amorphous InGaZnO4 (cooled at 3 K/ps), In atom (bonded to 5 O; to 6 O without the defect; 2.42 Å from the defect) at an O vacancy holding one H (charge +1; as H on metal; the missing O was bonded to 2 In and 1 Ga; nearest metals Ga at 1.8 Å, In at 2.0 Å, In at 2.4 Å, Zn at 3.2 Å and Zn at 3.3 Å) / HSE06 on r2SCAN geometries (remark: such values missed their lab check, which had only other elements; a learned potential made the glass) / QCC C_Q for In-115: 376 MHz